{"formula": "crystalline InAlP2 (P-4m2) with 6.8×10²⁰ cm⁻³ of Sn impurities at 6.25% Al-site occupancy", "case": "ordered alloy, periodically repeated neutral dopants, lattice constants fixed at the undoped r2SCAN values, no SOC", "xc": "TASK on r²SCAN geometries", "remark": "not checked against measurements; the band edge that is followed isn't the host's outermost in this method", "theoretical band gap of the undoped host [eV]": 2.574}
{"formula": "2H-MoS2 (P63/mmc) with Cl on 2.08% of the S sites (7.7×10²⁰ cm⁻³)", "case": "bulk layered crystal, periodic array of neutral dopants, at the undoped r2SCAN+rVV10 lattice, site symmetry m, no spin-orbit coupling", "xc": "HSE06 on r²SCAN+rVV10 geometries", "remark": "not checked against measurements", "theoretical band gap of the undoped host [eV]": 1.489}
{"formula": "AlSb (F-43m) with S on 3.12% of the Sb sites (5.4×10²⁰ cm⁻³)", "case": "periodic array of neutral dopants, at the undoped r2SCAN+rVV10 lattice, no spin-orbit coupling", "xc": "HSE06 on r²SCAN geometries", "remark": "not checked against measurements", "theoretical band gap of the undoped host [eV]": 1.739}
{"formula": "WS2 (2H polytype, P63/mmc) containing 7.7×10²⁰ Ti atoms per cm³ on 4.17% of its W lattice sites", "case": "layered bulk, neutral dopants in a periodic supercell, undoped r2SCAN+rVV10 lattice parameters, without SOC", "xc": "r²SCAN on r²SCAN+rVV10 geometries", "remark": "not checked against measurements", "theoretical band gap of the undoped host [eV]": 1.149}